First-principles data

We ran RPBE on rescaled r2SCAN geometries on F at an interstitial site in trigonal W2C (tungsten semicarbide) (P-31m, no. 162) (p(HF) = p(H2) = 1 bar, assuming no compound formation) (remark: not checked against measurements) and found that its log10 of the solubility in F atoms per host atom (100 °C) is -49.6, its log10 of the solubility in F atoms per host atom (400 °C) is -29.6 and its log10 of the solubility in F atoms per host atom (800 °C) is -20.2.
When F at an interstitial site in tetragonal CNTi2 (I41/amd, no. 141) (F_N plus the kicked-out N atom, p_F2 = 1 bar, competing compounds not considered) is calculated with RPBE on rescaled r2SCAN geometries (remark: not checked against measurements; the lowest interstitial has a host atom off its site, which may take a high barrier to reach; in the undisturbed crystal it would dissolve less, bind to vacancies much more strongly and perhaps move faster), the log10 of the solubility in F atoms per host atom (100 °C) is -19.3, the log10 of the solubility in F atoms per host atom (400 °C) is -12.5 and the log10 of the solubility in F atoms per host atom (800 °C) is -9.2.
When interstitial F in MoSi2 (I4/mmm) (under 1 bar of F2, if no compound forms) is calculated with PBEsol on rescaled r2SCAN geometries (remark: not checked against measurements), the log10 of the solubility in F atoms per host atom (100 °C) is -38.7, the log10 of the solubility in F atoms per host atom (400 °C) is -23.2 and the log10 of the solubility in F atoms per host atom (800 °C) is -16.0.
We ran r2SCAN+rVV10 on rescaled r2SCAN geometries on interstitial F in Hf (P63/mmc) (under 1 bar of F2, if no compound forms) (remark: not checked against measurements; beyond the dilute limit, so only a formal value) and found that its log10 of the solubility in F atoms per host atom (100 °C) is 50.0, its log10 of the solubility in F atoms per host atom (400 °C) is 25.9 and its log10 of the solubility in F atoms per host atom (800 °C) is 14.8.
When F at an interstitial site in cubic NiSi2 (nickel disilicide) (Fm-3m, no. 225) (p(HF) = p(H2) = 1 bar, assuming no compound formation) is calculated with RPBE on rescaled r2SCAN geometries (remark: not checked against measurements), the log10 of the solubility in F atoms per host atom (100 °C) is -39.7, the log10 of the solubility in F atoms per host atom (400 °C) is -24.0 and the log10 of the solubility in F atoms per host atom (800 °C) is -16.7.